* a shorted capacitor of polar (Pca21) Hf0.5Zr0.5O2 (001) between W(110) electrodes, 8 cation planes thick, ordered alloy, bcc W strained to fit the film, abrupt single-domain model, polarization counted from cubic fluorite, with Nb in place of all the outermost cations and 1/2 O added for each outermost cation at its top interface: PBEsol on r²SCAN+rVV10 geometries (remark: not checked against measurements) difference between the polarities in the two interfaces' mean electron barrier (polarized up minus down) -0.25 eV, energy difference between the polarities (polarized up minus down) -0.58 J/m²